Calculated properties

| formula | symmetry | case | functional | remark | result |
|---|---|---|---|---|---|
| Zr4AuGe | P4/mcc | Si substituting for Ge, 1 in 4 | DFT-PBEsol | - | energy of substitution -0.12 eV |
| trigonal InAl$_{3}$PAs$_{3}$ (11$\bar{2}$0) | #156 | 8.1 Å thick | r2SCAN+D3(BJ) | - | E$_{vac}$ − E$_{CBM}$ 3.68 eV |
| tetragonal ScPd$_{5}$Te | #123 | S-for-Te substitution (S$_{Te}$), 1/4 substitution | DFT-PBEsol | - | near-Fermi-level density of states (DOS, window half-width ≈ 0.4 eV) 0.367 states/eV per atom |
| L12 VCo$_{3}$ | - | Ru-for-vanadium substitution (Ru$_{V}$), 1/8 substitution | DFT (r2SCAN) | - | near-Fermi-level density of states (DOS, window half-width ≈ 0.4 eV) 0.956 states/eV per atom |
| rhombohedral Sc$_{4}$Ag$_{2}$CuAl (11$\bar{2}$0) | #166 | 11.8 Å thick | HISS | doubtful: it includes the strain energy of another functional's geometry | surface energy 1.36 J/m2 |
| Mn3Fe4 | R3 | Pt substituting for Fe (site 2 of 2), 1 in 20 | hybrid DFT (HSE06) | - | near-Fermi-level density of states (DOS, window half-width ≈ 0.4 eV) 0.357 states/eV per atom; spin polarization around the Fermi energy -25.12 %; total magnetization of the cell 119 μB; largest single-site spin moment (m$_{max}$) 4.148 μB |
| tetragonal ZrPtPd$_{2}$ | #123 | Hf-for-Zr substitution (Hf$_{Zr}$), 1/8 substitution | hybrid DFT (HSE06) | doubtful: the average over energy may be far from the value at the Fermi level itself, and can even change the other way | near-Fermi-level density of states (DOS, window half-width ≈ 0.4 eV) 0.321 states/eV per atom |
| trigonal CaIrSn | #157 | - | DFT (r2SCAN) | - | a-axis lattice constant 7.203 Å; cell length c 4.284 Å |